DFT results

Compound, System, Functional, Remark, Calculated bandgap (counting any defect levels) [eV]
"layered hexagonal Al0.75Sc0.25N doped with 12.5 cat% Lu, held flat", "zero stress, one Al30Sc12Lu6N48 special quasirandom structure (SQS)", HSE06 on r2SCAN+rVV10 geometries, this method missed its lab check, 2.70